Computed values

RPBE gives Al substituting for Si at the Σ9 (221)[1-10] symmetric tilt grain boundary in fluorite CoSi2 (one solute atom per 1.27 nm²) (remark: not checked against measurements) a solute-induced change in the work of separation per solute atom in the Rice-Wang model, lowest-energy site on either fracture surface (negative = embrittling) of 0.34 eV.
r²SCAN gives Si impurity at the Σ9 (221)[1-10] symmetric tilt grain boundary in face-centered cubic Cu (one segregated atom for every 0.77 nm² of boundary) (remark: only its sign was checked against measurements) a solute-induced change in the work of separation per solute atom in the Rice-Wang model, lowest-energy site on either fracture surface (negative = embrittling) of -0.20 eV and a W_sep(segregated) − W_sep(clean), solute at the lowest-energy site on either fracture surface of -0.04 J/m^2.
RPBE predicts that sigma-9 (114)[1-10] symmetric tilt grain boundary in bcc Mo containing Mg (one segregated atom for every 0.84 nm² of boundary) (remark: only its sign in r2SCAN was checked against measurements) has a solute-induced change in the work of separation per solute atom in the Rice-Wang model, lowest-energy site on either fracture surface (negative = embrittling) of -0.82 eV.
GGA-PBEsol gives Al substituting for Co at the coincidence interface of Si-terminated CoSi2(111) with Ti(0001) (areal solute density 1/0.86 nm⁻², commensurate 7:12 surface cells, θ = 10.9°, ε(Ti) = -2.2%, -2.2%) (remark: the same calculation in r2SCAN missed its lab check; an idealized interface, with no sites tried inside the Ti; the partner has distorted; the fracture surfaces are metastable; the interface was relaxed in a higher electronic state; the conductor would break within itself first) a Rice-Wang change in work of separation per solute atom, solute on the CoSi2 fracture surface (negative if embrittling) of -1.08 eV.
r²SCAN gives S substituting for Rh at the Σ3 (112)[1-10] symmetric tilt grain boundary in CsCl-type RhAl (one solute atom per 0.87 nm²) (remark: not checked against measurements) a solute-induced change in the work of separation per solute atom in the Rice-Wang model, lowest-energy site on either fracture surface (negative = embrittling) of -3.21 eV, a W_sep(segregated) − W_sep(clean), solute at the lowest-energy site on either fracture surface of -0.59 J/m^2 and a fracture-surface segregation energy, lowest over the sites of both surfaces, relative to substitutional solute in bulk RhAl (negative = attractive) of -4.77 eV.
r²SCAN predicts that the N interstitial in the (211) twin boundary of MoSi2 with the C11b structure (one segregated atom for every 0.85 nm² of boundary) (remark: not checked against measurements) has a solute-induced change in the work of separation per solute atom in the Rice-Wang model, lowest-energy site on either fracture surface (negative = embrittling) of -1.77 eV, a W_sep(segregated) − W_sep(clean), solute at the lowest-energy site on either fracture surface of -0.33 J/m^2 and an E_seg^FS (interstitial in bulk MoSi2 → lowest-energy site on either fracture surface, negative = bound) of -4.04 eV.
RPBE predicts that the Mo(110)/BCC Ta(110) coincidence interface doped with Nb (areal solute density 1/0.63 nm⁻², commensurate 9:8 surface cells, θ = 19.5°, ε(Ta) = 1.1%, 1.1%) (remark: the same calculation in r2SCAN missed its lab check; an idealized interface, with no sites tried inside the Ta; an atom of the conductor has entered the other material) has a Rice-Wang embrittlement energy per solute atom, signed negative for embrittlers and positive for cohesion enhancers, solute ending up on the Ta fracture surface of 1.38 eV.
r²SCAN predicts that Cu substituting for Sc at the Σ5 (310)[001] symmetric tilt grain boundary in L12 Al3Sc (one solute atom per 1.06 nm²) (remark: not checked against measurements) has a Rice-Wang change in work of separation per solute atom, solute left in its as-cleaved position (negative if embrittling) of -0.08 eV, a work of separation with solute minus that without, per area (solute not moved to another surface site after cleavage) of -0.01 J/m^2 and a FS segregation energy of the solute from a substitutional site in bulk Al3Sc, solute remaining at the site exposed by cleavage (negative = bound) of -1.09 eV.
RPBE gives Au-doped Cu(111)/bcc Ta(110) coincidence interface (areal solute density 1/0.78 nm⁻², commensurate 14:10 surface cells, θ = 10.2°, ε(Ta) = 3.1%, -2.7%) (remark: the same calculation in r2SCAN missed its lab check; an idealized interface, with no sites tried inside the Ta; the conductor would break within itself first) a Rice-Wang embrittlement energy per solute atom, signed negative for embrittlers and positive for cohesion enhancers, solute ending up on the Ta fracture surface of -0.83 eV.
RPBE predicts that Th at the Ir(111)/TiN(111) coincidence interface with N-terminated TiN (areal solute density 1/1.02 nm⁻², commensurate 16:13 surface cells, θ = 13.9°, ε(TiN) = 0.8%, 0.8%) (remark: the same calculation in r2SCAN missed its lab check; an idealized interface, with no sites tried inside the TiN) has a Rice-Wang embrittlement energy per solute atom, signed negative for embrittlers and positive for cohesion enhancers, solute ending up on the Ir fracture surface of -0.01 eV.
GGA-PBEsol predicts that Ru substituting for Ni at the Σ3 (111)[1-10] symmetric tilt grain boundary in CsCl-type NiAl (one solute atom per 0.57 nm²) (remark: not checked against measurements) has a solute-induced change in the work of separation per solute atom in the Rice-Wang model, lowest-energy site on either fracture surface (negative = embrittling) of 0.03 eV.
GGA-PBEsol gives silicon segregated at the W(001)∥TiN(001) coincidence interface (areal solute density 1/0.80 nm⁻², commensurate 8:9 surface cells, θ = 45°, ε(TiN) = -0.2%, -0.2%) (remark: the same calculation in r2SCAN missed its lab check; an idealized interface, with no sites tried inside the TiN) a Rice-Wang embrittlement energy per solute atom, signed negative for embrittlers and positive for cohesion enhancers, solute ending up on the W fracture surface of -0.83 eV.
r²SCAN gives interstitial C at the coincidence interface of C54 TiSi2(001) with bcc Ta(110) (one solute atom per 1.18 nm², matched at 6:15 surface cells, rotated by 10.7°, Ta strained by 1.6% and 0.2%, with a the shortest axis and c the longest) (remark: this method missed its lab check; an idealized interface, with no sites tried inside the Ta; the conductor would break within itself first) a Rice-Wang embrittlement energy per solute atom, signed negative for embrittlers and positive for cohesion enhancers, solute ending up on the Ta fracture surface of -0.30 eV and a change in the Griffith work of interfacial separation due to the solute (solute on the Ta fracture surface) of -0.04 J/m^2.
r²SCAN predicts that Al impurity at the (20-21) symmetric tilt boundary with [1-210] tilt axis in hexagonal close-packed Ru (one segregated atom for every 0.72 nm² of boundary) (remark: only its sign was checked against measurements; the host has moments that may be an artifact) has a Rice-Wang change in work of separation per solute atom, solute left in its as-cleaved position (negative if embrittling) of -0.55 eV and a work of separation with solute minus that without, per area (solute not moved to another surface site after cleavage) of -0.12 J/m^2.
RPBE gives Re at the coincidence boundary between Mo (110) and 3C-SiC (111) terminated by Si (areal solute density 1/0.84 nm⁻², commensurate 6:5 surface cells, θ = 19.5°, ε(SiC) = 2.3%, 0.2%) (remark: the same calculation in r2SCAN missed its lab check; an idealized interface, with no sites tried inside the SiC; includes a transfer of charge that parted faces wouldn't have) a Rice-Wang change in work of separation per solute atom, solute on the SiC fracture surface (negative if embrittling) of 1.72 eV.
RPBE gives the S_Ru substitution at the CSL Σ9 (221)[1-10] symmetric tilt boundary in RuAl (CsCl structure) (one segregated atom for every 0.80 nm² of boundary) (remark: not checked against measurements) a solute-induced change in the work of separation per solute atom in the Rice-Wang model, lowest-energy site on either fracture surface (negative = embrittling) of -2.71 eV.
r²SCAN predicts that O impurity at the Σ9 (221)[1-10] symmetric tilt grain boundary in face-centered cubic Rh (one segregated atom for every 0.87 nm² of boundary) (remark: only its sign was checked against measurements; the host has moments that may be an artifact) has a solute-induced change in the work of separation per solute atom in the Rice-Wang model, lowest-energy site on either fracture surface (negative = embrittling) of -2.32 eV and a W_sep(segregated) − W_sep(clean), solute at the lowest-energy site on either fracture surface of -0.43 J/m^2.
RPBE predicts that Cl substituting for Si at the coincidence interface of C54 TiSi2(001) with Si-terminated 3C-SiC(111) (one solute atom per 0.59 nm², matched at 3:7 surface cells, rotated by 10.7°, SiC strained by 1.6% and 1%, with a the shortest axis and c the longest) (remark: the same calculation in r2SCAN missed its lab check; an idealized interface, with no sites tried inside the SiC) has a Rice-Wang change in work of separation per solute atom, solute on the TiSi2 fracture surface (negative if embrittling) of -2.30 eV.
GGA-PBEsol predicts that Cl replacing Al at the metastable configuration of the θ-CuAl2 Σ5 (310)[001] symmetric tilt GB (one segregated atom for every 0.91 nm² of boundary) (remark: not checked against measurements; a lower structure may exist) has a Rice-Wang change in work of separation per solute atom, solute left in its as-cleaved position (negative if embrittling) of -1.18 eV.
r²SCAN predicts that Sn at the coincidence interface of Cu(111) with N-terminated wurtzite AlN(000-1) (one solute atom per 0.72 nm², matched at 13:9 surface cells, rotated by 13.9°, AlN strained by -2.2% and -2.2%) (remark: this method missed its lab check; an idealized interface, with no sites tried inside the AlN; the fracture surfaces are metastable; the conductor would break within itself first; includes a transfer of charge that parted faces wouldn't have) has a Rice-Wang change in work of separation per solute atom, solute on the AlN fracture surface (negative if embrittling) of -2.97 eV and an areal change in work of separation caused by the solute (negative if embrittling), solute on the AlN fracture surface of -0.66 J/m^2.
GGA-PBEsol gives Sb segregant at the coincidence interface between Cu(111) and β-Si3N4(0001) (areal solute density 1/0.50 nm⁻², commensurate 9:1 surface cells, θ = 0°, ε(Si3N4) = -0.3%, -0.3%) (remark: the same calculation in r2SCAN missed its lab check; an idealized interface, with no sites tried inside the Si3N4; the conductor would break within itself first; the fracture surfaces are metastable; includes a transfer of charge that parted faces wouldn't have) a Rice-Wang change in work of separation per solute atom, solute on the Si3N4 fracture surface (negative if embrittling) of -0.11 eV.
r²SCAN predicts that the S_W substitutional defect at the (103) symmetric [010]-tilt grain boundary in C11b WSi2 (one segregated atom for every 1.00 nm² of boundary) (remark: not checked against measurements) has a solute-induced change in the work of separation per solute atom in the Rice-Wang model, lowest-energy site on either fracture surface (negative = embrittling) of -5.51 eV, a W_sep(segregated) − W_sep(clean), solute at the lowest-energy site on either fracture surface of -0.89 J/m^2 and a fracture-surface segregation energy, lowest over the sites of both surfaces, relative to substitutional solute in bulk WSi2 (negative = attractive) of -6.79 eV.
RPBE gives Co at the Σ5 (310)[001] symmetric tilt grain boundary in fcc Ir (one solute atom per 0.94 nm²) (remark: only its sign in r2SCAN was checked against measurements) a solute-induced change in the work of separation per solute atom in the Rice-Wang model, lowest-energy site on either fracture surface (negative = embrittling) of -0.40 eV.
r²SCAN predicts that Al substituting for Si at the coincidence interface of B20 CoSi(001) with O-terminated α-quartz SiO2(0001) (one solute atom per 1.54 nm², matched at 8:7 surface cells, rotated by 0°, SiO2 strained by 2.9% and 1.8%) (remark: this method missed its lab check; an idealized interface, with no sites tried inside the SiO2; the partner has distorted; the host has moments that may be an artifact; the interface was relaxed in a higher electronic state; the conductor would break within itself first; the fracture surfaces are metastable; the bare oxygen-rich face may have a lower form) has a Rice-Wang change in work of separation per solute atom, solute on the CoSi fracture surface (negative if embrittling) of 0.57 eV and an areal change in work of separation caused by the solute (negative if embrittling), solute on the CoSi fracture surface of 0.06 J/m^2.
GGA-PBEsol gives interstitial O at the coincidence interface of tetragonal WSi2(110) with N-terminated TiN(111) (areal solute density 1/0.71 nm⁻², commensurate 4:9 surface cells, θ = 0.2°, ε(TiN) = 1.2%, 0.4%) (remark: the same calculation in r2SCAN missed its lab check; an idealized interface, with no sites tried inside the TiN) a Rice-Wang change in work of separation per solute atom, solute on the WSi2 fracture surface (negative if embrittling) of -1.65 eV.
RPBE predicts that Zn at the Ru/TiN coincidence phase boundary, (0001) plane of Ru against the Ti-terminated (111) plane of TiN (areal solute density 1/1.01 nm⁻², commensurate 16:13 surface cells, θ = 13.9°, ε(TiN) = 0.3%, 0.3%) (remark: the same calculation in r2SCAN missed its lab check; an idealized interface, with no sites tried inside the TiN; the conductor would break within itself first) has a Rice-Wang embrittlement energy per solute atom, signed negative for embrittlers and positive for cohesion enhancers, solute ending up on the Ru fracture surface of -0.73 eV.
GGA-PBEsol gives manganese at the coincidence-lattice interface of copper (111) with the nitrogen-terminated (0001) face of WC-type TaN (areal solute density 1/0.66 nm⁻², commensurate 4:3 surface cells, θ = 30°, ε(TaN) = -0.6%, -0.6%) (remark: the same calculation in r2SCAN missed its lab check; an idealized interface, with no sites tried inside the TaN; the fracture surfaces are metastable) a Rice-Wang change in work of separation per solute atom, solute on the TaN fracture surface (negative if embrittling) of -0.60 eV.
GGA-PBEsol predicts that Si at the Rh(111)/TiN(111) coincidence interface with N-terminated TiN (areal solute density 1/1.00 nm⁻², commensurate 16:13 surface cells, θ = 13.9°, ε(TiN) = -0.4%, -0.4%) (remark: the same calculation in r2SCAN missed its lab check; an idealized interface, with no sites tried inside the TiN) has a Rice-Wang embrittlement energy per solute atom, signed negative for embrittlers and positive for cohesion enhancers, solute ending up on the Rh fracture surface of -0.48 eV.
GGA-PBEsol predicts that Ag at the Cu(111)/TiN(111) coincidence interface with N-terminated TiN (areal solute density 1/0.66 nm⁻², commensurate 4:3 surface cells, θ = 30°, ε(TiN) = -2.4%, -2.4%) (remark: the same calculation in r2SCAN missed its lab check; an idealized interface, with no sites tried inside the TiN) has a Rice-Wang embrittlement energy per solute atom, signed negative for embrittlers and positive for cohesion enhancers, solute ending up on the Cu fracture surface of -0.50 eV.
GGA-PBEsol gives interstitial F at the coincidence interface of C54 TiSi2(001) with Ta-terminated WC-type TaN(0001) (one solute atom in 1.38 nm², cells matched 7:19 at the surfaces, in-plane twist 4.2°, TaN strains -1.2% and -1.8%, abc setting ordered shortest to longest) (remark: the same calculation in r2SCAN missed its lab check; an idealized interface, with no sites tried inside the TaN; the conductor would break within itself first) a Rice-Wang change in work of separation per solute atom, solute on the TiSi2 fracture surface (negative if embrittling) of -2.43 eV.
RPBE predicts that interstitial O at the coincidence interface of tetragonal MoSi2(110) with β-Si3N4(0001) (one solute atom per 0.53 nm², matched at 3:1 surface cells, rotated by 29.9°, Si3N4 strained by 3.1% and 2.8%) (remark: the same calculation in r2SCAN missed its lab check; an idealized interface, with no sites tried inside the Si3N4; the fracture surfaces are metastable) has a Rice-Wang change in work of separation per solute atom, solute on the MoSi2 fracture surface (negative if embrittling) of -0.82 eV.
RPBE predicts that S_Ni substitutional defect at the coincidence-site interface of NiAl(110) and Ta-terminated WC-structured TaN(0001) (areal solute density 1/1.51 nm⁻², commensurate 13:20 surface cells, θ = 16.1°, ε(TaN) = 1.5%, -0.6%) (remark: the same calculation in r2SCAN missed its lab check; an idealized interface, with no sites tried inside the TaN; the conductor would break within itself first) has a Rice-Wang change in work of separation per solute atom, solute on the TaN fracture surface (negative if embrittling) of -3.15 eV.